DFT results

[SevenNet-l3i5 (machine-learned potential)] AlTi2C MAX phase, neutral aluminum-on-carbon antisite defect, 32-atom host supercell, chemical potentials taken from the elemental phases: formation energy = 4.9 eV
[r2SCAN meta-GGA] yttrium hafnate (Y2Hf2O7) (C2/m, #12), neutral oxygen monovacancy (4-fold site), 33-atom host supercell, chemical potentials taken from the elemental phases (remark: doubtful: it includes the strain energy of another functional's geometry): formation energy = 6.9 eV
[AM05] TaHf2C3 (P-3m1, #164), neutral carbon monovacancy (next to 6 Hf), 24-atom host supercell, chemical potentials taken from the elemental phases (remark: doubtful: it includes the strain energy of another functional's geometry): formation energy = 1.3 eV
[DFT (PBEsol)] Ru2CaBa3O9 (P-3m1, #164), neutral barium monovacancy (site 2 of 2), 30-atom host supercell, chemical potentials taken from the elemental phases: formation energy = 6.8 eV
[PBE+D4] InGaN2 (R3m), neutral N vacancy (next to 3 Ga and 1 In), 28-atom cell, from the pure elements (remark: doubtful: it includes the strain energy of another functional's geometry): formation energy = 2.6 eV
[MACE-MPA-0 (machine-learned potential)] PtSnS4 (Imma, #74), neutral sulfur-on-platinum antisite defect, 24-atom host supercell, chemical potentials taken from the elemental phases: formation energy = 2.9 eV
[r2SCAN+rVV10] ordered HfTa0.5Nb0.5C2 (C2/m, #12), neutral hafnium monovacancy (site 3 of 3), 32-atom host supercell, chemical potentials taken from the elemental phases: formation energy = 6.7 eV
[rSCAN] HfZrCN (R3m), neutral Hf vacancy, 28-atom cell, from the pure elements (remark: doubtful: it includes the strain energy of another functional's geometry): formation energy = 5.6 eV
[DFT (PBEsol)] NdK3P2O8 (P21/m, #11), neutral oxygen monovacancy (site 3 of 6), 28-atom host supercell, chemical potentials taken from the elemental phases: formation energy = 4.6 eV
[r2SCAN meta-GGA] CsCl-type ruthenium monosilicide, neutral silicon monovacancy, ruthenium-rich, 32 atoms/cell (remark: doubtful: it includes the strain energy of another functional's geometry): formation energy = -0.4 eV
[DFT (PBE)] α′-InAg3, neutral interstitial carbon, indium-rich, 32 atoms/cell (remark: doubtful: it includes the strain energy of another functional's geometry): formation energy = 4.2 eV
[SevenNet-0 (machine-learned potential)] cobalt triantimonide skutterudite, neutral cobalt monovacancy, antimony-rich, 32 atoms/cell: formation energy = 0.5 eV
[DFT (PBE)] B2 MgAu (Pm-3m, #221), neutral magnesium-on-gold antisite defect, gold-rich, 32 atoms/cell (remark: doubtful): formation energy = 2.2 eV
[DFT (PBEsol)] GaCsS2-mC16, neutral cesium monovacancy, 32-atom host supercell, chemical potentials taken from the elemental phases (remark: doubtful: it includes the strain energy of another functional's geometry): formation energy = 3.8 eV
[DFT (PBE)] ordered Ge1.5Si1.5N4 (Cc, #9), neutral nitrogen monovacancy (site 4 of 8), 28-atom host supercell, chemical potentials taken from the elemental phases: formation energy = 4.1 eV
[DFT (PBEsol)] ordered Hf0.5Zr0.25Ti0.25O2 (P2, #3), neutral zirconium-on-hafnium antisite defect (site 2 of 2), 36-atom host supercell, chemical potentials taken from the elemental phases (remark: doubtful): formation energy = 0.4 eV
[r2SCAN+rVV10] wurtzite lithium bromide, neutral bromine monovacancy, lithium-rich, 36 atoms/cell (remark: doubtful: it includes the strain energy of another functional's geometry): formation energy = 1.0 eV
[r2SCAN meta-GGA] Ba3CaH8 (Pm-3m), neutral Ba vacancy, 48-atom cell, from the pure elements (remark: doubtful: it includes the strain energy of another functional's geometry): formation energy = 6.7 eV
[DFT-LDA] 2H-carborundum, neutral carbon-on-silicon antisite defect, carbon-rich, 36 atoms/cell (remark: doubtful: it includes the strain energy of another functional's geometry): formation energy = 3.4 eV
[LAK] ordered In0.5Ga0.5AlO3 (Cm, #8), neutral oxygen self-interstitial, 30-atom host supercell, chemical potentials taken from the elemental phases (remark: doubtful: it includes the strain energy of another functional's geometry): formation energy = 2.2 eV
[MACE-MPA-0 (machine-learned potential)] Cd6S3Se2Te (P3m1, #156), neutral cadmium monovacancy (site 1 of 6), 36-atom host supercell, chemical potentials taken from the elemental phases: formation energy = 2.7 eV
[PET-OMAD-S (machine-learned potential)] ordered CdS0.75Se0.25 (P3m1, #156), neutral sulfur monovacancy (site 3 of 3), 32-atom host supercell, chemical potentials taken from the elemental phases: formation energy = 2.7 eV
[DFT (PBEsol)] WMoS3Te (Imm2), neutral S-on-Te antisite, 24-atom cell, from the pure elements (remark: doubtful: it includes the strain energy of another functional's geometry): formation energy = -1.5 eV
[MACE-MPA-0 (machine-learned potential)] PdIrGe (P4/nmm, #129), neutral palladium-on-iridium antisite defect, 24-atom host supercell, chemical potentials taken from the elemental phases: formation energy = -0.7 eV